DFT results

r2SCAN ΔSCF on HSE06 geometries predicts that an Al atom (bonded to 4 O at 1.73 to 1.78 Å; 2.2 Å from the defect's centre; 2.9 Å into the amorphous Al2O3 from the interface) at an O vacancy (charge +2; 1.0 Å into the amorphous Al2O3 from the interface) in a stack of amorphous Al2O3 film on a β-Ga2O3(-201) substrate (remark: atoms' shifts narrowly missed their lab check; one small model of the interface; the glass has partly ordered; the frozen core made Al's shifts 12% off in test molecules) has a core-level Al 2p binding-energy shift (relative to the mean line inside the amorphous Al2O3 without the defect) of 0.75 eV.
HSE06 ΔSCF predicts that an Al atom (bonded to 3 N at 1.80 to 2.06 Å and 1 Si at 2.55 Å; 2.7 Å from the defect's centre; 0.6 Å into the Al0.25Ga0.75N from the interface at the N face (000-1) of Al0.25Ga0.75N) at an N vacancy (charge -1; 3.3 Å into the Al0.25Ga0.75N from the interface at the N face (000-1) of Al0.25Ga0.75N) in a stack of Si3N4/Al0.25Ga0.75N stack with interfaces on the polar Al0.25Ga0.75N faces (remark: atoms' shifts narrowly missed their lab check; one small model of the interface; the frozen core made Al's shifts 12% off in test molecules) has a core-level Al 2p binding-energy shift (relative to the mean line inside the Al0.25Ga0.75N without the defect) of -0.99 eV.
PBEsol ΔSCF on HSE06 geometries gives an Al atom (bonded to 5 O at 1.77 to 2.09 Å; 4.6 Å from the defect's centre; 1.8 Å into the amorphous Al2O3 from the interface) at interstitial H (charge +1; 0.1 Å into the amorphous Al2O3 from the interface) in a stack of a-Al2O3-coated a-SiO2 (remark: atoms' shifts narrowly missed their lab check; one small model of the interface; includes a wider rearrangement of the stack; the frozen core made Al's shifts 12% off in test molecules) a core-level Al 2p binding-energy shift (relative to the mean line inside the amorphous Al2O3 without the defect) of 1.12 eV, an initial-state part of the Al 2p shift (relative to the mean line inside the amorphous Al2O3 without the defect) of 1.11 eV and a final-state (screening) part of the Al 2p shift (relative to the mean line inside the amorphous Al2O3 without the defect) of 0.01 eV.
HSE06 ΔSCF on r2SCAN geometries predicts that Al on the Y site complexed with Zr on the Y site in cubic yttrium oxide (charge +1, on the Y site with 6 O at 2.28 Å and the Y site with 6 O at 2.25 to 2.33 Å, atom: Al with 4 O at 1.81 to 1.91 Å, part of the defect) (remark: such values missed their lab check, which had only other elements) has a core-level Al 2p binding-energy shift (relative to Al on Y's site at charge 0) of 0.43 eV.